HSE06+D3(BJ) gives a sheet of Sb6S2Se2Te5 in C2/m (1 layer) a computed band gap of 1.0 eV.